Computed values

Task: estimate the LAK on r2SCAN geometries result for an In atom (neighbours O at 2.12, 2.15, 2.17, 2.26 and 2.30 Å; nearest metal Ga at 3.23 Å; 1.9 Å from the defect) at an O vacancy with one H 2.0 Å away (charge 0; as H on metal; the missing O was bonded to 3 In and 1 Zn; the metals nearest to the vacant site are In at 1.9 Å, Ga at 1.9 Å, In at 2.5 Å, In at 3.0 Å and Zn at 3.0 Å) in amorphous In-Ga-Zn oxide (In:Ga:Zn = 4:1:1) (remark: a learned potential made the glass; the structure isn't a minimum in HSE06; it may ionize in a larger cell; this form is never the stable one in HSE06).
Answer: local s spin magnetization inside the PAW sphere 0.041 electrons, p spin population ρ$_{p}$ inside the atom's PAW sphere 0.044 electrons and atomic d spin population ρ$_{d}$ within the PAW radius 0.010 electrons

Task: estimate the DD-RSH-CAM result for vanadium (V, which isn't a vacancy) on Ti's site in cubic SrTiO3 in Pm-3m (remark: this charge state isn't settled).
Answer: shortest V–O bond length, q = +1 1.71 Å, off-center displacement of V (charge state +1) 0.15 Å, shortest V–O bond length, q = 0 1.85 Å, off-center displacement of V (charge state 0) 0.00 Å, shortest V–O bond length, q = -1 2.00 Å and off-center displacement of V (charge state -1) 0.00 Å